* fcc copper, substitutional cobalt atom (Co_Cu), 6.25% Co: r²SCAN spin polarization near the Fermi level -9.46 %, total spin moment m_s of the cell 1.754 μ_B, maximum site-projected spin moment 1.861 μ_B
* cubic FeCo2Si (space group Fm-3m, no. 225), rhodium dopant on a silicon site (Rh_Si), 1 in 8: PBEsol spin polarization near the Fermi level -54.00 %, maximum site-projected spin moment 2.751 μ_B
* tetragonal Fe2Mn5Cr (space group I4/mmm, no. 139), neutral iron on the manganese site (Fe_Mn) (next to 4 Fe and 8 Mn), 32-atom cell: r²SCAN (remark: doubtful) spin polarization near the Fermi level -38.15 %, total spin moment m_s of the cell 72.25 μ_B, maximum site-projected spin moment 3.574 μ_B
* NdTe, (001) film, about 10 Å thick, with Mn for the outermost Nd: r²SCAN spin polarization near the Fermi level 61.53 %, maximum site-projected spin moment 4.605 μ_B
* Cu2Au8Mn, (110) slab, about 8 Å thick (on the ordered crystal's own axes), with Hg for the outermost Au: BEEF-vdW (remark: doubtful) spin polarization near the Fermi level 0.05 %
* cubic Ni3Rh(111) surface (space group Pm-3m, no. 221), 8.2 Å film: PBEsol spin polarization near the Fermi level -50.94 %, maximum site-projected spin moment 0.759 μ_B
* gadolinium tritelluride, selenium dopant on a tellurium site (Se_Te) (6-fold site) in a sheet, 1 in 24: r²SCAN (remark: doubtful) spin polarization near the Fermi level 2.12 %
* tetragonal Zn3CoTi4 (space group P4/mmm, no. 123), neutral cobalt on the zinc site (Co_Zn) (next to 8 Ti and 6 Zn), 32-atom cell: r2SCAN+rVV10 (remark: doubtful) spin polarization near the Fermi level 37.00 %
* cubic RuMnCrSb(110) surface (space group F-43m, no. 216), 8.6 Å film: PBEsol (remark: doubtful: the cells may be in different spin or electronic states, so their differences needn't come from the stated change) spin polarization near the Fermi level 43.46 %
* tetragonal Co2RhTi (space group P4/mmm, no. 123), iron dopant on a rhodium site (Fe_Rh), 1 in 8: r2SCAN+rVV10 spin polarization near the Fermi level -80.78 %, maximum site-projected spin moment 2.357 μ_B
* hexagonal NiPdCo4(11-20) surface (space group P-6m2, no. 187), 5.1 Å film: r²SCAN (remark: doubtful) spin polarization near the Fermi level -57.79 %
* tetragonal MnBaPF (space group P4/nmm, no. 129): PBEsol (remark: doubtful: the average over energy may be far from the value at the Fermi level itself, and can even change the other way) spin polarization near the Fermi level -60.32 %
* orthorhombic Al6NiRhCo4 (space group Imm2, no. 44): PBEsol spin polarization near the Fermi level 6.32 %, maximum site-projected spin moment 0.193 μ_B, enthalpy of mixing ΔH_mix from the Immm end members Rh5NiAl6 and Co5NiAl6 10.28 meV/atom
* BaMo2O6 (space group P-31m): HSE06 spin polarization near the Fermi level 99.97 %, maximum site-projected spin moment 1.043 μ_B
* trigonal SnFe5(10-10) surface (space group P-3m1, no. 164), 3.5 Å film: PBEsol (remark: doubtful) spin polarization near the Fermi level -43.44 %
* WMoPt4, (110) film, about 8 Å thick, with Fe for the outermost Mo: HSE06 spin polarization near the Fermi level 6.29 %, maximum site-projected spin moment 3.578 μ_B